DFT results

formula, symmetry, system, method, result
Nb1 Pd1 Y1, -, "(110)-oriented slab, about 9 Å thick, with Au for the outermost Pd", vdW-DF-cx, average DOS within approximately ±0.2 eV of the Fermi level 1.260 states/eV per atom
Ga2 Nb1 O8 Sb1, No. 8, "neutral gallium-site vacancy (site 2 of 2), 36-atom cell", optB88-vdW, total spin moment per cell 3 Bohr magnetons; largest single-site spin moment (m_max) 0.928 Bohr magnetons